Simulation summary

r2SCAN+D4 predicts that β-HfNCl has a magnetization M of 0.0 μB/atom.